DFT results

Within r2SCAN, In2PtNiMg4 (P-6m2) is found to have a single-crystal elastic constant C11 of 142 GPa, a single-crystal elastic constant C12 of 88.5 GPa, a single-crystal elastic constant C13 of 38.9 GPa, a single-crystal elastic constant C33 of 120 GPa and a single-crystal elastic constant C44 of 33.9 GPa.

NiS2C2N2 (C2/m) was studied in r²SCAN+rVV10, where its Pugh ratio (K/G) equals 1.85, its longitudinal speed of sound equals 4.44 km/s, its speed of sound (transverse waves) equals 2.49 km/s, its mean sound velocity vm equals 2.77 km/s, its ΘD equals 330 K and its minimum lattice thermal conductivity κ_min equals 0.84 W m-1 K-1.

AlPtRhSc (F-43m) was studied in r2SCAN, where its N(EF) with SOC equals 0.66 per eV per atom and its cohesive energy per atom with spin-orbit coupling (SOC) equals 5.64 eV atom⁻¹.

TiMn2LiO6 (P1) was studied in HSE06, where its theoretical energy gap equals 1.48 eV.